First-principles data

SiSiSi/Ir(111) adsorption system by rev-vdW-DF2 (remark: an adsorbate's atoms are at most weakly bonded to each other; some starts fell apart, so it may be short-lived) => total net Bader charge summed over the adsorbate atoms 2.57 e, ΔΦ$_{ads}$ at an area of 1.03 nm² per adsorbate -0.37 eV, maximum harmonic vibrational wavenumber of the adsorbate 328 1/cm
hydroxylated α-Al$_{2}$O$_{3}$(0001) (15.3 bridging OH per nm²) with adsorbed GeF$_{4}$, coverage 0.73 per nm², intact by r2SCAN+rVV10 => q$_{ads}$ (Bader, net) -0.22 e, adsorption-induced change in vacuum level, ΔE$_{vac}$ 1.10 eV
CHCHCHC/Mo(110) adsorption system by rev-vdW-DF2 => total net Bader charge summed over the adsorbate atoms -1.67 e, ΔΦ$_{ads}$ at an area of 1.12 nm² per adsorbate -0.32 eV, maximum harmonic vibrational wavenumber of the adsorbate 3037 1/cm
Rh(cyclo[CH$_{2}$CH$_{2}$CHCHCH$_{2}$CHCHCH]) on the Rh(211) surface by rev-vdW-DF2 => total net Bader charge summed over the adsorbate atoms 0.02 e, ΔΦ$_{ads}$ at an area of 1.07 nm² per adsorbate -1.00 eV, maximum harmonic vibrational wavenumber of the adsorbate 3026 1/cm
EtOH adsorbed on amorphous SiO2 with 2.1 OSiMe3 and 2.1 OH per nm², coverage 0.69 per nm², intact by r2SCAN+rVV10 (remark: distant slab atoms move, so it may depend on the cell's size; one small patch, and a learned potential made the glass; the surface is metastable, as it has a lower form) => q$_{ads}$ (Bader, net) 0.03 e, adsorption-induced change in vacuum level, ΔE$_{vac}$ -0.28 eV
W(CO)6 adsorbed on fluorinated monoclinic HfO2(001), with 7.6 bridging F per nm², coverage 0.95 per nm², intact by r2SCAN+rVV10 (remark: one of several forms of this termination; the surface is metastable, as it has a lower form) => q$_{ads}$ (Bader, net) 0.04 e, adsorption-induced change in vacuum level, ΔE$_{vac}$ -0.89 eV
CH$_{3}$C(CH)CH$_{2}$/Ru(10$\bar{1}$5) adsorption system by rev-vdW-DF2 => total net Bader charge summed over the adsorbate atoms -0.57 e, ΔΦ$_{ads}$ at an area of 1.35 nm² per adsorbate -0.52 eV, maximum harmonic vibrational wavenumber of the adsorbate 3025 1/cm
SiMe3(NHSiMe3) adsorbed on Si(100)-(2×1), with one H on each dimer atom, coverage 0.85 per nm², intact by r2SCAN+rVV10 => q$_{ads}$ (Bader, net) -0.01 e, adsorption-induced change in vacuum level, ΔE$_{vac}$ -0.05 eV